A neutral P vacancy (site 2 of 2) in In3Al3P2Sb4 [P3m1] (36-atom cell) was studied in LDA, where its computed energy separation between the highest filled and lowest empty states equals 0.000 eV.